Simulation summary

4H-SiC, Au(Si) defect, 4H polytype, charge -2, spin 1/2, on the hexagonal site of Si, about Cs symmetry, nucleus: Si with 4 C at 1.80 to 1.90 Å, 3.12 Å from the atom with the most spin, mean of 2 alike | HSE06 | ∫(ρ↑ − ρ↓) dV over the atom's Voronoi cell: 0.005 electrons | Ns↑ − Ns↓ in the atom's PAW sphere: 0.001 electrons | p contribution to the site's PAW-sphere spin magnetisation: 0.002 electrons | d-orbital spin population in the atom's PAW sphere: 0.001 electrons
monoclinic HfO2, V(O)–Sc(Hf) complex, charge 0, spin 1/2, on the O site with 3 Hf at a mean 2.08 Å, about C1 symmetry, nucleus: Hf with 6 O at 2.03 to 2.22 Å, with the most spin | HSE06 | ∫(ρ↑ − ρ↓) dV over the atom's Voronoi cell: 0.289 electrons | Ns↑ − Ns↓ in the atom's PAW sphere: 0.005 electrons | p contribution to the site's PAW-sphere spin magnetisation: 0.008 electrons | d-orbital spin population in the atom's PAW sphere: 0.116 electrons
m-ZrO2, Sn(Zr) defect, charge -1, spin 1/2, about C1 symmetry, nucleus: Sn with 6 O at 2.07 to 2.37 Å, part of the defect and with the most spin | PBEsol on HSE06 geometries (remark: this charge is never the stable one) | ∫(ρ↑ − ρ↓) dV over the atom's Voronoi cell: 0.335 electrons
Si, complex formed by vanadium in an interstitial position and substitutional Au, charge +1, spin 1/2, about C2v symmetry, nucleus: V with 9 Si at 2.43 to 2.77 Å and 1 Au at 2.75 Å, part of the defect and with the most spin | DD-PBE0 on HSE06 geometries (remark: the ground state is unsure; may be spin-contaminated) | ∫(ρ↑ − ρ↓) dV over the atom's Voronoi cell: 1.799 electrons